DFT results

lead sulfide (PbS2) (P-3m1) by HSE06+D3 -> formation energy per atom 0.0 eV/atom